First-principles data

In₂Ca₃As₄ [Pnnm], electron carriers by HSE06 with spin–orbit coupling → thermopower S with 1e+18 carriers/cm³ at 600 K -336 μV K⁻¹, thermopower S with 1e+19 carriers/cm³ at 600 K -180 μV K⁻¹, thermopower S with 1e+20 carriers/cm³ at 600 K -133 μV K⁻¹
Li2Ag3PuO6 [C2/m] by DFT-r2SCAN (remark: without LO-TO splitting) → maximum zone-center phonon frequency (no LO-TO splitting) 668 cm-1
TaLaCa₂O₆ [Pc] by DFT-r2SCAN → spin-orbit-corrected cohesive energy E_coh 6.70 eV per atom
Sn₂Mg₂BaO₇ [I4/mmm] by DFT-r2SCAN → electronic dielectric constant 3.83, phonon contribution to the static permittivity 10.8, refractive index 1.96, birefringence 0.032, optical reflectivity at photon energies below E_g 0.105, electronic polarisability 17.1 Å³ per formula unit
GaOCl (gallium oxychloride) [Pmmn] by r2SCAN+rVV10 (remark: without LO-TO splitting) → maximum zone-center phonon frequency (no LO-TO splitting) 748 cm-1
DyNaSe₂ [R3̄m], temperature: 300 K by r2SCAN+rVV10 → κ_L ∥ a (within one 100 nm grain) 3.9 W/(m·K), b-axis lattice thermal conductivity of a single 100 nm grain 3.9 W/(m·K), phonon thermal conductivity in the c direction inside one 100 nm grain 1.2 W/(m·K)
SnHgAg₂Te₂S₂ [Fmm2] by DFT-HSE06 → electronic dielectric constant 9.09, refractive index 3.01, birefringence 0.204, optical reflectivity at photon energies below E_g 0.252, electronic polarisability 39.8 Å³ per formula unit
ordered Ba₀.₈Sr₀.₂O [I4/m], p-type transport by r2SCAN with spin–orbit coupling → maximum power factor divided by relaxation time at 300 K 20 ×10¹⁰ W/(m K² s), maximum power factor divided by relaxation time at 600 K 50 ×10¹⁰ W/(m K² s), maximum power factor divided by relaxation time at 900 K 69 ×10¹⁰ W/(m K² s)